According to PET-OMat-S (machine-learned potential), TiTaPt₂Si₄ (P2/m) has a volume of 15.3 Å³ per atom. At the rev-vdW-DF2 level, MoSeTe (Pm) (under uniaxial strain of +0.5% in the [001] direction) shows a volume of 23.1 Å³ per atom. According to PBEsol, GeSi₂O₆ (C222) (-1% equibiaxial strain in (100)) has a volume of 14.7 Å³ per atom. According to r2SCAN, ordered Ta₀.₂₅Nb₀.₇₅N (C2/m) (at 2.5 gigapascals) has a volume of 10.7 Å³ per atom.